First-principles data

formula  space group  system  functional  remark  result
Ta10Ge5Si  F222  -  r²SCAN-L  -  mean density of states in a window of roughly ±0.4 eV centred on E_F 0.376 states/eV per atom
SiSSe  P-1  As_S center, 1 in 12  r²SCAN+rVV10  doubtful: it includes the strain energy of another functional's geometry  substitution energy E_sub 2.1 eV
SnTiZr  P-62m  (10-10) slab, 19.3 Å film  MS1  doubtful: it includes the strain energy of another functional's geometry  E_surf 2.0 J/m^2
A15 Nb3Ge  -  -  PBEsol  -  formation energy per atom -0.3 eV/atom
B2 PtSc  Pm-3m  (110) slab, 11.5 Å film  rev-vdW-DF2  -  mean density of states in a window of roughly ±0.2 eV centred on E_F 0.598 states/eV per atom
MoSn5  I4/mcm  -  r²SCAN+D3(BJ)  -  mean density of states in a window of roughly ±0.4 eV centred on E_F 0.218 states/eV per atom
Li-aegirine (FeLiSi2O6)  C2/c  (110) slab, 12.6 Å film  r2SCAN  not the ground state  magnetic moment 0.5 μ_B/atom
AuAg5Zn6  P-1  -  OFR2  doubtful: the k-mesh, or the interpolation on it, may be too coarse  mean density of states in a window of roughly ±0.4 eV centred on E_F 0.235 states/eV per atom
TiPd4Al3  R-3m  -  HSE12  -  mean density of states in a window of roughly ±0.2 eV centred on E_F 0.346 states/eV per atom
chalcopyrite CuBSe2  -  Ta_Cu center, 1 in 8  PBEsol  -  substitution energy E_sub 3.7 eV
ordered K1.5Na0.5MoO4  P-3m1  neutral V_O center (2-fold site), 42-atom cell, from the pure elements  r2SCAN  -  E_form 5.0 eV
InYSe3  R-3  neutral V_Se center, 30-atom cell, from the pure elements  HSE06  doubtful: it includes the strain energy of another functional's geometry  E_form 2.4 eV
Ba3Mg2  P4/mmm  (101) surface, 12.6 Å film  r2SCAN  -  average nearest-neighbor distance 3.729 Å; geometric slab thickness excluding atomic radii 11.86 Å; min. internuclear distance 3.231 Å
GaNiLa2Si2  Imm2  (010) slab, 8.4 Å film  PBEsol  -  WF 3.3 eV
ZnAg4La  F-43m  Ni_Ag center, 1 in 16  BEEF-vdW  doubtful: it includes the strain energy of another functional's geometry  substitution energy E_sub 0.2 eV
NbHf3N4  R-3m  -  rev-vdW-DF2  doubtful  mean density of states in a window of roughly ±0.4 eV centred on E_F 0.334 states/eV per atom